## Ir2MgBa3O9 (P6_3/mmc)
DFT (r2SCAN) results
rms displacement of Ba along c at 298 K: 0.086 Å
rms displacement of Ba perpendicular to c at 298 K: 0.080 Å
rms displacement of Mg along c at 298 K: 0.075 Å
rms displacement of Mg perpendicular to c at 298 K: 0.075 Å
rms displacement of Ir along c at 298 K: 0.058 Å
rms displacement of Ir perpendicular to c at 298 K: 0.058 Å

## scandium(III) sulfide (Sc2S3) (R-3)
DFT (r2SCAN) results
√⟨u²⟩ per Cartesian component for Sc at 0 K: 0.047 Å
√⟨u²⟩ per Cartesian component for S at 0 K: 0.051 Å

## CaSnB2O6 (R-3)
DFT (r2SCAN) results
nearest-neighbour B–O distance: 1.38 Å
nearest-neighbour Sn–O distance: 2.06 Å
nearest-neighbour Ca–O distance: 2.37 Å

## Ta5Ge3 (I4/mcm)
DFT (r2SCAN) results
√⟨u²⟩ per Cartesian component for Ta at 298 K: 0.059 Å
√⟨u²⟩ per Cartesian component for Ge at 298 K: 0.066 Å